Simulation summary

Calculations on AuPt3 (Pmmm) with r2SCAN+rVV10 yield an average DOS within approximately ±0.2 eV of the Fermi level of 1.276 states/eV per atom and a Fermi-surface average of v_F of 3.394 10⁵ m/s.
Calculations on WPt2 (Immm) (+1% biaxial strain in the (001) plane) with PET-OMAD-S (machine-learned potential) yield a frequency of the lowest Γ-point optical mode (negative values denote imaginary frequencies) of 103.7 cm⁻¹.
Calculations on ordered PbS0.75Te0.25 (R3m) with PBEsol yield a frequency of the lowest Γ-point optical mode (negative values denote imaginary frequencies) of 19.70 cm⁻¹.
Calculations on VIrCo (P6_3/mmc) (biaxially strained by +0.75% in the (0001) plane) with HSE06 (remark: without LO-TO splitting) yield a highest-frequency Γ mode without LO–TO splitting of 280 cm⁻¹.